First-principles data

## Ba2VCrO5 in Cc
r²SCAN results
calculated k-mesh bandgap (can be wider than the actual bandgap, values under 0.1 eV given as 0): 0.40 eV

## Pb3PdVO6 in R-3c
PBE+U results
calculated k-mesh bandgap (can be wider than the actual bandgap, values under 0.1 eV given as 0): 0.00 eV

## Mn9CdZn2O16 in C2
PBE+U results
calculated k-mesh bandgap (can be wider than the actual bandgap, values under 0.1 eV given as 0): 1.28 eV

## Na5NiF8 in C2/m
r²SCAN results
calculated k-mesh bandgap (can be wider than the actual bandgap, values under 0.1 eV given as 0): 0.00 eV